Simulation summary

With ωB97M-V//r²SCAN+rVV10, we obtain for the etch step (*Si)2(*SiH)Si(OH) + HF(g) → (*Si)(*SiH)SiF(OH) + *SiH (HF breaking the Si-Si back bond) on OH/H-terminated Si(100)-(2×1), one OH and one H per dimer, with the OH groups all on one side of the row (periodic surface cell, 1.18 nm² in area) (remark: r2SCAN+rVV10 missed its lab check on barriers) a ΔE‡ relative to the adsorbed state of 1.91 eV, a relative energy of the transition state, with the separated reactants as zero of 1.24 eV and an Eb,rev of 2.17 eV.

With ωB97M-V//r²SCAN+rVV10, we obtain for the reaction Mo(NtBu)2(NMe2)* + H2 → MoH(NtBu)2* + HNMe2 on methylated amorphous SiO2 (a model of SiOCH), with 2.8 Si-CH3 and 1.4 OH per nm², carrying the product of O-H* + Mo(NtBu)2(NMe2)2 → O-Mo(NtBu)2(NMe2)* + HNMe2 (1.45 nm² cell) (remark: not checked against measurements; one patch of a glass that a learned potential made; the reference surface relaxed to a lower form; the slab may have a lower form) a ΔE‡ (from the adsorbed state) of 1.41 eV, a transition-state level, with the zero of energy at the separated reactants of 1.33 eV, a ΔE, separated reactants → adsorbed products of -0.58 eV, a reaction energy including product desorption, relative to the separated reactants of 0.55 eV and an energy cost of desorbing the volatile by-product of 1.13 eV.